Calculated properties

One Ne atom in hydrogenated amorphous silicon carbon nitride (SiCN:H) with 21 at.% H (model composition Si46N32C26H28) (solute at rest in its lowest-energy site in one amorphous cell, centred 2.54 Å from the nearest atom of the solute-free host, minimum solute–host separation r(Ne–H) = 2.55 Å) was studied in r2SCAN+rVV10 (remark: the glass is a bond-switching model), where its Bader charge of Ne equals -0.02 e, its largest displacement of an atom of the glass equals 0.01 Å and its strain energy of the glass equals 0.00 eV.